formula; case; functional; remark; ¹⁷O quadrupole coupling constant (C_Q) [MHz]
am-InGaZnO4; "O atom (bonded to 2 In, 1 Ga and 1 Zn; 3.13 Å from the defect) at an O vacancy (charge +2; the missing O was bonded to 2 In and 1 Ga; nearest metals Ga at 2.4 Å, In at 2.5 Å, In at 2.5 Å, Ga at 3.0 Å and Zn at 3.1 Å)"; HSE06 on r²SCAN geometries; "such values missed their lab check; a learned potential made the glass"; -3.68